DFT results

With r2SCAN+rVV10, we obtain for a free-standing (001) slab of polar orthorhombic (Pca21) ZrO<sub>2</sub> with 8 cation layers (polar axis c, in-plane lattice relaxed, with areas as cut, bare, faces named by its polarization as cut) (remark: not checked against measurements; the film left that phase as it relaxed, and what it became depends on the search) an average cation Bader charge in cation layer 1 (counted from the positive polar surface) of 2.61 e, an average cation Bader charge in cation layer 2 (counted from the positive polar surface) of 2.67 e, an average cation Bader charge in cation layer 3 (counted from the positive polar surface) of 2.67 e, an average cation Bader charge in cation layer 4 (counted from the positive polar surface) of 2.67 e, an average cation Bader charge in cation layer 5 (counted from the positive polar surface) of 2.67 e and an average cation Bader charge in cation layer 6 (counted from the positive polar surface) of 2.67 e.

With r2SCAN+rVV10, we obtain for a free-standing (011) slab of polar orthorhombic (Pca21) HfO<sub>2</sub> with 8 cation layers (polar axis c, with 3 NH3 taken up on each face per 37 Å² cell) (remark: not checked against measurements) an average cation Bader charge in cation layer 1 (counted from the positive polar surface) of 2.60 e, an average cation Bader charge in cation layer 2 (counted from the positive polar surface) of 2.65 e, an average cation Bader charge in cation layer 3 (counted from the positive polar surface) of 2.65 e, an average cation Bader charge in cation layer 4 (counted from the positive polar surface) of 2.66 e, an average cation Bader charge in cation layer 5 (counted from the positive polar surface) of 2.66 e and an average cation Bader charge in cation layer 6 (counted from the positive polar surface) of 2.66 e.

Calculations on a freestanding Hf<sub>0.5</sub>Zr<sub>0.5</sub>O<sub>2</sub> membrane with (112) faces and 8 cation layers, derived from the tetragonal P42/nmc polymorph (indexed on a 3.6 × 3.6 × 5.2 Å cell, Hf and Zr in alternate planes, at +3% biaxial strain, bare) with r2SCAN+rVV10 (remark: not checked against measurements; it may have no barrier to the lower form; only metastable) yield an average net cation charge from Bader analysis in cation layer 1 from the surface, mean of both surfaces of 2.58 e, an average net cation charge from Bader analysis in cation layer 2 from the surface, mean of both surfaces of 2.63 e, an average net cation charge from Bader analysis in cation layer 3 from the surface, mean of both surfaces of 2.68 e and an average net cation charge from Bader analysis in cation layer 4 from the surface, mean of both surfaces of 2.68 e.